At the DFT-r2SCAN level, InPt4Ce (F-43m, no. 216) shows an energy of formation of -0.88 eV/atom.
At the DFT-r2SCAN level, PbAl7Cu24 (Fm-3m, no. 225) shows a bulk modulus of 144 GPa.